First-principles data

We ran CCSD(T)//ωB97X-D3(BJ) on the gas-phase dissociative electron attachment e⁻ + FeH2(CO)2 → FeH2(CO)⁻ + CO (remark: not checked against measurements; some of this molecule's thresholds have a large triples correction; spin-contaminated) and found that its thermochemical threshold at 0 K is -0.37 eV.
When the gas-phase dissociative electron attachment e⁻ + SiMe(OMe) → Si(OMe) + CH3⁻ is calculated with r²SCAN-D4//ωB97X-D3(BJ) (remark: not checked against measurements), the thermochemical threshold at 0 K is 3.05 eV.
We ran B2GP-PLYP-D3(BJ)//ωB97X-D3(BJ) on the gas-phase dissociative electron attachment e⁻ + BBr3(py) → BBr2(py)⁻ + Br (py: pyridine) (remark: not checked against measurements) and found that its thermochemical threshold at 0 K is 2.04 eV.
We ran r²SCAN-D4//ωB97X-D3(BJ) on the gas-phase ion-pair formation e⁻ + TiCl4(PMe3) → TiCl3(PMe3)⁺ + Cl⁻ + e⁻ (remark: not checked against measurements) and found that its thermochemical threshold at 0 K is 6.57 eV.
When the gas-phase dissociative ionization e⁻ + MoCpCl2 → MoCpCl⁺ + Cl + 2 e⁻ is calculated with B2GP-PLYP-D3(BJ)//ωB97X-D3(BJ) (remark: not checked against measurements), the thermochemical threshold at 0 K is 10.37 eV.
When the gas-phase ion-pair formation e⁻ + SnH2(NH2)2 → SnH(NH2)2⁺ + H⁻ + e⁻ is calculated with PBE0-D3(BJ)//ωB97X-D3(BJ) (remark: not checked against measurements), the thermochemical threshold at 0 K is 8.96 eV.
We ran PBE0-D3(BJ)//ωB97X-D3(BJ) on the gas-phase electron-impact dissociative ionization BH2(NH3) + e⁻ → NH3⁺ + BH2 + 2e⁻ (remark: not checked against measurements) and found that its thermochemical threshold at 0 K is 11.46 eV.
When the gas-phase dissociative ionization e⁻ + InBr3(PMe3) → InBr3⁺ + PMe3 + 2 e⁻ is calculated with ωB97M-V//ωB97X-D3(BJ) (remark: not checked against measurements), the thermochemical threshold at 0 K is 11.61 eV.
When the gas-phase dissociative electron attachment e⁻ + HfCpF → HfCp + F⁻ is calculated with B2GP-PLYP-D3(BJ)//ωB97X-D3(BJ) (remark: not checked against measurements; spin-contaminated), the thermochemical threshold at 0 K is 3.60 eV.
When BHBr⁻ formation by electron attachment to gas-phase BH2Br with loss of a neutral hydrogen atom is calculated with B2GP-PLYP-D3(BJ)//ωB97X-D3(BJ) (remark: not checked against measurements), the thermochemical threshold at 0 K is 3.61 eV.
When the gas-phase dissociative electron attachment e⁻ + IrMeCl2 → IrMeCl⁻ (rearranged) + Cl is calculated with CCSD(T)//ωB97X-D3(BJ) (remark: not checked against measurements; a ground state's spin is unsure), the thermochemical threshold at 0 K is 0.91 eV.
We ran r²SCAN-D4//ωB97X-D3(BJ) on the fragmentation of an isolated IrI(CO)2 molecule into IrI(CO)⁻ and CO upon electron attachment (remark: not checked against measurements) and found that its thermochemical threshold at 0 K is -0.42 eV.
When the gas-phase electron-impact dissociative ionization Ni(CO)(PH3) + e⁻ → CO⁺ + Ni(PH3) + 2e⁻ is calculated with CCSD(T)//ωB97X-D3(BJ) (remark: not checked against measurements; some of this molecule's thresholds have a large triples correction), the thermochemical threshold at 0 K is 16.25 eV.
We ran CCSD(T)//ωB97X-D3(BJ) on e + SiHCl2 → H + SiCl2+ + 2e (dissociative ionization, gas phase) (remark: not checked against measurements) and found that its thermochemical threshold at 0 K is 11.61 eV.
We ran PBE0-D3(BJ)//ωB97X-D3(BJ) on the gas-phase dissociative electron attachment e⁻ + Ru(MeCp)(dmpd) → Ru(MeCp)⁻ + dmpd (dmpd: 2,4-dimethylpentadienyl) (remark: not checked against measurements; a ground state's spin is unsure) and found that its thermochemical threshold at 0 K is 4.58 eV.
We ran ωB97M-V//ωB97X-D3(BJ) on the dissociative (e,2e) reaction of gas-phase SeBr leading to Br⁺ and atomic Se (remark: not checked against measurements) and found that its thermochemical threshold at 0 K is 13.95 eV.